## substitutional Sn at the Ta site 4.0 Å below the Al-terminated Al$_3$Ta(110) surface, Sn displaced from the lattice site after relaxation
rev-vdW-DF2 results
Δz of Sn from the topmost clean-surface atoms (positive outward): -3.09 Å
off-center displacement of Sn: 0.88 Å
nearest-neighbor Sn–Al distance: 2.76 Å
nearest-neighbor Sn–Ta distance: 3.23 Å
Sn Bader charge: -1.03 e
largest host-lattice atomic displacement u$_{max}$: 0.78 Å

## (110) face of tungsten with one tin atom incorporated substitutionally in its first atomic layer
rev-vdW-DF2 results
Δz of Sn from the topmost clean-surface atoms (positive outward): 0.64 Å
off-center displacement of Sn: 0.64 Å
nearest-neighbor Sn–W distance: 2.88 Å
Sn Bader charge: -0.12 e
largest host-lattice atomic displacement u$_{max}$: 0.07 Å

## substitutional Sn on one Si site 4.4 Å below the Si-terminated (112) surface of tetragonal WSi$_2$
rev-vdW-DF2 results
Δz of Sn from the topmost clean-surface atoms (positive outward): -4.33 Å
off-center displacement of Sn: 0.09 Å
nearest-neighbor Sn–W distance: 2.67 Å
nearest-neighbor Sn–Si distance: 2.69 Å
Sn Bader charge: 0.21 e
largest host-lattice atomic displacement u$_{max}$: 0.21 Å

## Sn substituting for one Al atom at a depth of 4.1 Å in Al/Co-terminated CoAl(110)
rev-vdW-DF2 results
Δz of Sn from the topmost clean-surface atoms (positive outward): -4.08 Å
off-center displacement of Sn: 0.04 Å
nearest-neighbor Sn–Co distance: 2.50 Å
nearest-neighbor Sn–Al distance: 2.88 Å
Sn Bader charge: 0.16 e
largest host-lattice atomic displacement u$_{max}$: 0.10 Å

## one Sn solute atom at a substitutional site 4.0 Å under the FM Co(0001) surface
rev-vdW-DF2 results
Δz of Sn from the topmost clean-surface atoms (positive outward): -3.90 Å
off-center displacement of Sn: 0.06 Å
nearest-neighbor Sn–Co distance: 2.55 Å
Sn Bader charge: 0.38 e
change in the slab's magnetic moment: -3.2 μB
largest host-lattice atomic displacement u$_{max}$: 0.17 Å

## Si-terminated Mo$_3$Si(110) surface with one Si atom at 3.2 Å depth replaced by Sn
rev-vdW-DF2 results
Δz of Sn from the topmost clean-surface atoms (positive outward): -3.18 Å
off-center displacement of Sn: 0.05 Å
nearest-neighbor Sn–Mo distance: 2.73 Å
Sn Bader charge: -0.20 e
largest host-lattice atomic displacement u$_{max}$: 0.14 Å

## Sn in place of one Pd atom in the top plane of the Pd(100) surface
rev-vdW-DF2 results
Δz of Sn from the topmost clean-surface atoms (positive outward): 0.14 Å
off-center displacement of Sn: 0.14 Å
nearest-neighbor Sn–Pd distance: 2.77 Å
Sn Bader charge: 0.71 e
largest host-lattice atomic displacement u$_{max}$: 0.04 Å

## Sn occupying a single Si vacancy 1.4 Å below the MnP-type RhSi(011) surface with Si termination, Sn relaxes to an off-site position, axes chosen so that b < a < c
rev-vdW-DF2 results
Δz of Sn from the topmost clean-surface atoms (positive outward): 0.81 Å
off-center displacement of Sn: 2.19 Å
nearest-neighbor Sn–Rh distance: 2.64 Å
nearest-neighbor Sn–Si distance: 2.71 Å
Sn Bader charge: 0.45 e
largest host-lattice atomic displacement u$_{max}$: 0.95 Å

## stepped Mo(321) with one Mo atom at a depth of 4.0 Å replaced by Sn
rev-vdW-DF2 results
Δz of Sn from the topmost clean-surface atoms (positive outward): -4.00 Å
off-center displacement of Sn: 0.02 Å
nearest-neighbor Sn–Mo distance: 2.79 Å
Sn Bader charge: -0.14 e
largest host-lattice atomic displacement u$_{max}$: 0.10 Å

## Si-terminated TaSi$_2$(10$\bar{1}$2) surface with one Si atom at 4.2 Å depth replaced by Sn
rev-vdW-DF2 results
Δz of Sn from the topmost clean-surface atoms (positive outward): -4.08 Å
off-center displacement of Sn: 0.08 Å
nearest-neighbor Sn–Si distance: 2.68 Å
nearest-neighbor Sn–Ta distance: 2.72 Å
Sn Bader charge: -0.14 e
largest host-lattice atomic displacement u$_{max}$: 0.21 Å

## one tin atom replacing aluminum in the outermost plane of the aluminum-terminated (110) face of gamma-TiAl, Miller indices in the 4-atom cell setting
rev-vdW-DF2 results
Δz of Sn from the topmost clean-surface atoms (positive outward): 0.17 Å
off-center displacement of Sn: 0.17 Å
nearest-neighbor Sn–Al distance: 2.86 Å
nearest-neighbor Sn–Ti distance: 2.91 Å
Sn Bader charge: -0.99 e
largest host-lattice atomic displacement u$_{max}$: 0.04 Å

## Si-terminated NiSi$_2$(111) surface with one Si atom at 4.6 Å depth replaced by Sn
rev-vdW-DF2 results
Δz of Sn from the topmost clean-surface atoms (positive outward): -4.55 Å
off-center displacement of Sn: 0.06 Å
nearest-neighbor Sn–Ni distance: 2.48 Å
nearest-neighbor Sn–Si distance: 2.79 Å
Sn Bader charge: 0.49 e
largest host-lattice atomic displacement u$_{max}$: 0.19 Å

## Sn substituting for one Ti atom at a depth of 1.0 Å in Si-terminated C54 TiSi$_2$(111), lattice constants ordered a < b < c, tin displaced from the site upon relaxation
rev-vdW-DF2 results
remark: the clean surface is partly reconstructed
Δz of Sn from the topmost clean-surface atoms (positive outward): 1.15 Å
off-center displacement of Sn: 2.15 Å
nearest-neighbor Sn–Si distance: 2.70 Å
Sn Bader charge: 0.34 e
largest host-lattice atomic displacement u$_{max}$: 0.29 Å

## Sn in place of one Si atom in the top plane of the Si-terminated tetragonal MoSi2(112) surface
rev-vdW-DF2 results
Δz of Sn from the topmost clean-surface atoms (positive outward): 0.70 Å
off-center displacement of Sn: 0.73 Å
nearest-neighbor Sn–Si distance: 2.85 Å
nearest-neighbor Sn–Mo distance: 2.89 Å
Sn Bader charge: 0.29 e
largest host-lattice atomic displacement u$_{max}$: 0.14 Å